DFT (LDA) gives CaCl2 [Fm-3m] a ΔHf of -2.6 eV/atom. When CaCl2 (CaCl2 type, Pnnm) is measured, the formation enthalpy is -796 kJ/mol, or -2.75 eV/atom. DFT (LDA) gives NbW [Pm-3m] a ΔHf of -0.1 eV/atom. PET-OMat-S (machine-learned potential) predicts that Ti3Sb [P63/mmc] has a ΔHf of -0.4 eV/atom. PW91 gives Al2Ru3Nb [P-3m1] a ΔHf of -0.6 eV/atom. SevenNet-l3i5 (machine-learned potential) predicts that ordered W0.6Mo0.4 [R-3m] has a ΔHf of 0.0 eV/atom. DFT (LDA) predicts that ZrIn [P4/nmm] has a ΔHf of -0.2 eV/atom. DFT-PBEsol gives CdCSe3 [R-3c] a ΔHf of 0.3 eV/atom. DFT-PBE predicts that Cu2AgRh [P4/mmm] (remark: doubtful: it includes the strain energy of another functional's geometry) has a ΔHf of 0.1 eV/atom. DFT-PBEsol gives ordered Na0.5Li2.5Sb [P3m1] a ΔHf of -0.6 eV/atom. PET-OMat-S+D3(BJ) (machine-learned potential) predicts that YScAlN3 [P3m1] has a ΔHf of -1.7 eV/atom. DFT-PBEsol gives VAg3Se4 [I-43m] a ΔHf of -0.1 eV/atom. DFT (LDA) predicts that MoSiC2 [P-4m2] (remark: doubtful: it includes the strain energy of another functional's geometry) has a ΔHf of 0.4 eV/atom. DFT (LDA) predicts that infinite-layer CuCaO2 has a ΔHf of -2.2 eV/atom. vdW-DF-cx predicts that ordered Sn0.25Si0.75 [P3m1] has a ΔHf of 0.1 eV/atom. DFT-PBE gives HfTi3CN3 [P4mm] (remark: doubtful: it includes the strain energy of another functional's geometry) a ΔHf of -1.5 eV/atom. PET-OMat-S (machine-learned potential) gives AlGaBAs3 [P3m1] a ΔHf of -0.1 eV/atom.